Calculated properties

Calculations on the fluorine-on-oxygen substitutional defect in InGaZnO4 (amorphous, low density, 5.53 g/cm³) (charge +1, as a fluoride ion, with F bonded to Ga at 1.91 Å, Zn at 2.07 Å, In at 2.45 Å) with DFT (r2SCAN) (remark: a learned potential made the glass) yield an ω_max of the defect (harmonic, host fixed) of 441 cm^-1 and a Bader charge on that F atom of -0.80 e.